Simulation summary

According to HSE06, tetragonal lead titanate [P4mm] (remark: doubtful: it includes the strain energy of another functional's geometry) has a ΔE (vs. Pm-3m phase) of -32.77 meV per atom.